Simulation summary

In-Ga-O in the amorphous phase (In:Ga at. ratio 1:2), In atom (bonded to 5 O; 2.49 Å from the defect) at interstitial H (charge -1; as a hydroxyl; nearest metals Ga at 2.4 Å, In at 2.5 Å, In at 2.8 Å, Ga at 2.9 Å and Ga at 3.0 Å) by r²SCAN (remark: not checked against measurements; a learned potential made the glass; it may ionize in a larger cell; metals trap two of the electrons, and in HSE06 such forms are almost never as stable as charge +1; without the cell's charged background, about 0.2 eV higher per unit of positive charge; with the core hole its sign may differ) => initial-state indium 1s core-electron binding energy minus its mean value in the film without defects 0.22 eV, initial-state In 1s core-level shift (CLS) from the same atom's binding energy in the pristine structure 0.07 eV
a-InGaZnO₄ at a low density of 5.24 g/cm³, In atom (bonded to 5 O; 2.72 Å from the defect) at interstitial H (charge +1; as a hydroxyl; nearest metals In at 2.6 Å, In at 2.7 Å, Ga at 3.0 Å, Ga at 3.1 Å and Zn at 3.1 Å) by r²SCAN (remark: not checked against measurements; a learned potential made the glass; without the cell's charged background, about 0.2 eV higher per unit of positive charge; with the core hole its sign may differ) => initial-state indium 1s core-electron binding energy minus its mean value in the film without defects 0.12 eV, initial-state In 1s core-level shift (CLS) from the same atom's binding energy in the pristine structure 0.28 eV
Mg-doped polar orthorhombic Hf₀.₅Zr₀.₅O₂ (Pca2₁) with Mg on 3.12% of cation sites and charge-compensating vacancies on 1.56% of O sites, in-plane cell vectors of the polar phase's (111) plane scaled by 0% biaxial strain, own orientation of lowest energy, one special quasi-random Zr₁₆Hf₁₅MgO₆₃ cell by r2SCAN+rVV10 (remark: not checked against measurements) => energy relative to the polar orthorhombic Pca2_1 film 0.0 meV per formula unit
amorphous In-Ga-Zn oxide (In:Ga:Zn = 4:1:1), O atom (bonded to 3 In and 1 Ga at 1.98 to 2.32 Å), defect-free, quenched sample 4 by HSE06 on r2SCAN geometries (remark: such values missed their lab check; a learned potential made the glass) => C_Q(¹⁷O) 2.29 MHz
isolated neutral P–Ta diatomic system, lowest electronic state found, unrestricted calculation by scalar-relativistic ωB97M-V (remark: unlike r2SCAN's) => net number of unpaired electrons at 1.4 Å 2
polar orthorhombic (Pca21) HfO2 with Al on 6.25% of the cation sites and compensating vacancies on 1.56% of the O sites, (001) film at +1% biaxial strain, one quasi-random Hf30Al2O63 cell by r²SCAN (remark: not checked against measurements) => a lattice parameter 5.296 Å, b lattice parameter 5.060 Å, unit-cell dimension along the c axis 5.020 Å
aqueous cleavage of the Al-F bond of [AlF(H2O)4-F]⁺ by F⁻, 1 M etchant, 3 more waters treated explicitly, bond from the metal to the incoming group forms first by DLPNO-CCSD(T)/CBS//B3LYP-D4 plus ωB97M-V/SMD solvation (remark: this method missed its lab check) => Gibbs free energy of the reactant complex relative to the separated reactants at 25 °C -6.9 kJ mol⁻¹, G(TS1) − G(separated reactants) for Al–F formation at 25 °C 30.9 kJ mol⁻¹, relative Gibbs energy ΔG of the intermediate (bond uncleaved, incoming non-water group bound to the metal, 25 °C, separated reactants as zero) -37.7 kJ mol⁻¹, G_rel(TS2) at 25 °C (Al–F bond rupture, isolated reactants = 0) 30.5 kJ mol⁻¹, G_rel of the product complex (25 °C, reference: infinitely separated reactants) -8.6 kJ mol⁻¹
C14 ScOs₂, monocrystalline with (101̄0) top facet, current flow along [1̄21̄0], zero surface specularity by r2SCAN + a Boltzmann size-effect model (remark: not checked against measurements; its bulk resistivity comes from a calculation that missed its lab check; the mean free path is too short for Boltzmann transport to be reliable) => 295 K resistivity of a square nanowire, 5 nm × 5 nm cross-section 136 micro-ohm cm, 295 K resistivity of a square nanowire, 10 nm × 10 nm cross-section 120 micro-ohm cm, 295 K resistivity of a square nanowire, 20 nm × 20 nm cross-section 112 micro-ohm cm
wz-AlN with O impurities on 6.25% of anion lattice sites, compensated by vacancies on 2.08% of cation lattice sites, zero stress, Al₄₇N₄₅O₃ supercell, homogeneous polarization switching via the layered hexagonal phase by r2SCAN+rVV10 => transition-state volume per cation 19.55 Å³, c/a ratio at the transition state 1.304, computed band gap (at the transition state) 4.0 eV
HfF4(100), reaction Hf* + 4 F* + Hacnac(g) → Hf vacancy + HfF3(acnac)(g) + HF(g) (acnac = 4-iminopent-2-en-2-olate) at a top Hf atom (originally bonded to 6 F), 1.52 nm² cell by RPBE//r2SCAN+rVV10 (remark: r2SCAN+rVV10 missed its lab check on which materials etch) => energy change of the overall reaction per etched atom 0.91 eV
amorphous oxide with a metal composition of In:Ga:Zn = 4:2:3, Zn atom (bonded to 4 O; 2.66 Å from the defect) at interstitial H (charge -1; as a hydroxyl; nearest metals Zn at 2.7 Å, Ga at 2.7 Å, Zn at 2.7 Å, In at 2.8 Å and In at 3.0 Å) by HSE06 on r2SCAN geometries (remark: such values missed their lab check; a learned potential made the glass; metals trap two of the electrons, and in HSE06 such forms are almost never as stable as charge +1; includes a lasting rearrangement of the glass) => ⁶⁷Zn quadrupolar coupling constant C_Q 26.0 MHz
OH-terminated amorphous SiO₂ (4.1 OH/nm²), reaction O-H* + O-Ru(EtCp)* → (O)2Ru* + EtCpH (later ligand exchange; following O-H* + Ru(EtCp)(dmpd) → O-Ru(EtCp)* + Hdmpd; the grafted Ru is bonded to one O and one OH of the surface; dmpd = 2,4-dimethylpentadienyl), 1.45 nm² surface cell by HSE06-D3(BJ)//r2SCAN+rVV10 (remark: not checked against measurements; one patch of a glass that a learned potential made) => reaction energy to separated products at the most favourable site found 3.96 eV